Simulation summary

Calculations on interstitial Ir in 4H-SiC in P63mc (net spin 0 μB at charge +1 and 1 μB at charge 0) with HISS (remark: this method missed its lab check) yield a transition level above valence band (+1/0) of 2.12 eV and a transition level below conduction band (+1/0) of 1.56 eV.
Calculations on the splitting of adsorbed Ta(NH<sub>3</sub>)F into adsorbed Ta(NH<sub>3</sub>) and one fluorine adatom on the nitrogen-terminated (10-11) plane of epsilon-phase TaN with RPBE//rev-vdW-DF2 yield an activation barrier from the adsorbed reactant of 1.08 eV.
With r2SCAN, we obtain for an In atom (bonded to 5 O and 1 H; to 5 O without the defect; 2.11 Å from the defect) at an O vacancy holding two H (charge 0; as two H on metals; the missing O was bonded to 3 In and 1 Ga; nearest metals Ga at 1.9 Å, In at 2.3 Å, In at 2.4 Å, In at 2.8 Å and In at 3.6 Å) in low-density non-crystalline InGaZnO<sub>4</sub> (mass density 5.53 g/cm³) (remark: not checked against measurements; a learned potential made the glass; includes a lasting rearrangement of the glass; with the core hole its sign may differ) an initial-state In 1s binding-energy shift (relative to its element's mean in the defect-free film) of -0.19 eV and an initial-state In 1s binding-energy shift (relative to the same atom without the defect) of 0.06 eV.
With r2SCAN, we obtain for Ru at the coincidence interface of Cu(111) with Ru(0001) (substituting for Cu 3.2 Å from the interface plane, one solute atom per 0.72 nm², matched at 13:12 surface cells, rotated by 16.1°, Ru strained by -2.7% and -2.7%) (remark: not checked against measurements; an idealized interface, with no sites tried inside the Ru) a segregation energy from a substitutional site in bulk Cu (negative if bound) of 0.02 eV.
Calculations on yttrium-doped Al<sub>0.75</sub>Sc<sub>0.25</sub>N, hexagonal BN-like polymorph with planarity enforced, 8.33% cation-site doping (clamped to the wurtzite phase's (0001) plane at +2% biaxial strain, one quasi-random Al32Sc12Y4N48 cell) with PBEsol (remark: not checked against measurements) yield an energy relative to the wurtzite film of 120.4 meV per formula unit.
With one-shot HSE06 on r2SCAN+rVV10 orbitals and geometries, we obtain for a theta-Al<sub>2</sub>O<sub>3</sub> (100) slab model (space group C2/m, 2 cation layers, no substrate) (indexed on a 11.8 × 2.9 × 5.6 Å cell, bare) (remark: this method missed its lab check; the k-mesh can miss a band edge) an ionisation energy (from the bulk band edge, mean of both faces) of 7.96 eV.
Calculations on the third intermediate in the aqueous cleavage of the Si-O bond of Si(NHSiH3)2(OH)-OSiH3 (a cluster model of silicon oxynitride) by H3PO4 (3 further explicit waters, etchant at 1 mol/L, associative path; at this point: adduct) with ωB97M-V/SMD//B3LYP-D4 yield a Si-O Wiberg bond order (bond to the leaving group) of 0.61, an intrinsic atomic orbital charge on the central Si of 1.77 e and an intrinsic atomic orbital charge on the leaving O of -1.03 e.
Calculations on niobium on a lattice site (Nb<sub>Si</sub>) in diamond cubic Si in Fd-3m (charge 0, spin 1/2, about D2d symmetry, nucleus: Si with 3 Si at 2.34 to 2.35 Å and 1 Nb at 2.51 Å, 2.51 Å from the atom with the most spin, mean of 4 alike) with HSE06 (remark: the isotropic part lacks core polarization) yield a principal ²⁹Si hyperfine value (smallest in size) of 29.7 MHz, a principal ²⁹Si hyperfine value (middle in size) of 30.9 MHz and a principal ²⁹Si hyperfine value (largest in size) of 34.8 MHz.
Calculations on polar orthorhombic (Pca21) ZrO2 with Be on 9.38% of the cation sites and compensating vacancies on 4.69% of the O sites (stress-free, one quasi-random Zr29Be3O61 cell, single domain, axis 1 the long one and 3 along the polarization as counted from fluorite) with r2SCAN (remark: not checked against measurements; a more distorted form of the stress-free polar phase is lower) yield an elastic constant C11 of 322 GPa, an elastic constant C22 of 341 GPa, an elastic constant C33 of 340 GPa, an elastic constant C23 of 114 GPa, an elastic constant C13 of 110 GPa and an elastic constant C12 of 128 GPa.
With HSE06 on r2SCAN+rVV10 geometries, we obtain for rutile-type TiO<sub>2</sub> ((110) film strained 50% of the way to the lattice of IrO2, space group Cmm2) (remark: not checked against measurements) a calculated band gap of 3.49 eV.
Calculations on A15 Zr<sub>3</sub>Au (r2SCAN structure) with r2SCAN with spin–orbit coupling yield a product ρλ of resistivity and mean free path (constant mean free path) of 14.4 ×10⁻¹⁶ Ω m².
Calculations on the reaction AlH3(N(CH3)3)* → AlH3* + N(CH3)3* on Al-terminated Al3Ta(110) with harmonic transition-state theory on rev-vdW-DF2 (remark: this method missed its lab check on barriers) yield a log10 of the forward rate constant in s⁻¹ (200 °C) of 7.3, a log10 of the forward rate constant in s⁻¹ (300 °C) of 8.3, a log10 of the forward rate constant in s⁻¹ (400 °C) of 9.1, a log10 of the backward rate constant in s⁻¹ (300 °C, per site at unit coverages) of 6.1 and a log10 of the reaction probability per collision from the gas (300 °C) of 0.0.